HfSi5N8 in I-4 by r2SCAN => calculated E$_{g}$ (direct) 4.035 eV
cubic strontium zirconium trioxide, at 3 GPa by GLLB-SC => calculated E$_{g}$ (direct) 6.652 eV